HSE03 predicts that NiCuIn (Imma) (at 4.5 GPa) has a N(E) within ~0.2 eV of EF of 0.377 states/eV per atom.
HSE06 gives Ag₇Ge (Fm3̄m) (biaxially strained by -0.5% in the (001) plane) a N(E) within ~0.2 eV of EF of 0.302 states/eV per atom.
GW (G₀W₀@PBEsol) predicts that B2 RuGa (Pm-3m) (-0.75% biaxial strain in the (001) plane) has a N(E) within ~0.2 eV of EF of 0.843 states/eV per atom and an average Fermi velocity of 5.256 10⁵ m/s.
r²SCAN predicts that HfTi₃Ge₄ (Pmmm) has a N(E) within ~0.2 eV of EF of 0.430 states/eV per atom.
r²SCAN gives NiRuCu3 (Imm2) a N(E) within ~0.2 eV of EF of 0.858 states/eV per atom.
r²SCAN predicts that Sb₄GaAs₅ (I4̄) (using the In₄GaAs₅ cell parameters) has a N(E) within ~0.2 eV of EF of 0.472 states/eV per atom.
HSE12+SOC predicts that V₂NbGa₂ (P4/mbm) ([110] axis strained by -2.4%, remaining dimensions unchanged) has a N(E) within ~0.2 eV of EF of 0.322 states/eV per atom.
PBEsol gives ScMnCu2 (P4/mmm) a N(E) within ~0.2 eV of EF of 0.796 states/eV per atom, an average Fermi velocity of 3.247 10⁵ m/s, a spin polarisation in the vicinity of the Fermi level of -73.39 %, a largest local magnetic moment (spin contribution) of 2.542 μ_B, a magnetocrystalline anisotropy energy E_MCA (positive favors an easy axis) of -0.037 meV/atom and a MAE density (easy axis if positive) of -0.431 MJ/m³.
LDA+SOC gives Zr₅TaSi₄ (P4/m) a N(E) within ~0.2 eV of EF of 0.647 states/eV per atom.
PBEsol predicts that PtInSi (P4/nmm) (uniaxial [110] strain of +1.5%) has a N(E) within ~0.2 eV of EF of 0.332 states/eV per atom, an energy relative to the unstrained structure of 1.117 meV/atom and a σ_uniaxial (tensile > 0) of 1.154 GPa.
TM gives MgHfZn (P4/nmm) a N(E) within ~0.2 eV of EF of 0.516 states/eV per atom.
r²SCAN predicts that Pt₆In (R3̄) has a N(E) within ~0.2 eV of EF of 0.767 states/eV per atom.